DFT results

1. wurtzite MgTe (P63mc), started as Cmc21: GW (G0W0@PBE) theoretical smallest direct gap 3.526 eV [experiment: band gap 3.49 eV (β, wurtzite, direct)]
2. TiZrHf2Se8 (P-42m): HSE03 theoretical smallest direct gap 0.810 eV